DFT results

Q: What does r2SCAN on r2SCAN+rVV10 geometries give for a surface Hf atom (bonded to 6 O, and to O of the adsorbate; 1.6 Å below the adsorbate-free surface's top heavy atom; one of 2 alike) beside the adsorbed product of the step O-H* + Si(nPr)(OMe)3 → O-Si(nPr)(OMe)2* + MeOH on surface-hydroxylated m-HfO2(-111) (2.3 OH_t and 2.3 OH_br per nm²) (surface coverage 0.76 nm⁻²) (remark: the product may have lower forms)?
A: The net Bader charge of the hafnium atom in the ground state is 2.67 e and the QTAIM charge of Hf in the presence of the core hole, including the hole's charge is 2.83 e.

Task: estimate the r2SCAN on r2SCAN+rVV10 geometries result for a Hf atom (in C9H24HfN3; bonded to 3 N, and to 2 O of the surface) of the adsorbed product of the step O-H* + Hf(NEtMe)4 → O-Hf(NEtMe)3* + HNEtMe on α-cristobalite SiO2(101) with 4.9 single silanols per nm² (coverage 0.61 per nm²) (remark: the product may have lower forms).
Answer: net Bader charge of the hafnium atom in the ground state 2.43 e, QTAIM charge of Hf in the presence of the core hole, including the hole's charge 2.46 e and ΔN_Bader of the adsorbate (core-hole state minus ground state, overestimates charge transfer) 0.21

Q: What does r²SCAN give for Hf substituting for W in amorphous WN (sample mean, one value per site) (remark: a learned potential made the glass)?
A: The Bader charge of Hf is 2.04 e, the Bader atomic volume of Hf is 11.6 Å³, the local moment on the Hf atom is 0.0 Bohr magnetons and the distance from Hf to its nearest neighbor is 2.10 Å.

Task: estimate the r²SCAN result for V_{O}–N_{O} in HfZrO4 (Pc) (orthorhombic (polar), alternately stacked (001) planes of Hf and Zr, defect charge +3, first site: O–Hf 2.04–2.14 Å (×2) and O–Zr 2.17 Å (×1), second site: O–Zr 2.03–2.16 Å (×2) and O–Hf 2.13 Å (×1)).
Answer: Bader partial charge q on one hafnium atom lying 1.8 Å from the defect center 2.58 e, Bader partial charge q on one oxygen atom lying 1.9 Å from the defect center -0.95 e, Bader partial charge q on one oxygen atom lying 2.3 Å from the defect center -1.33 e, Bader partial charge q on one zirconium atom lying 2.4 Å from the defect center 2.60 e, Bader partial charge q on one hafnium atom lying 2.7 Å from the defect center 2.61 e and Bader partial charge q on one oxygen atom lying 3.0 Å from the defect center -1.33 e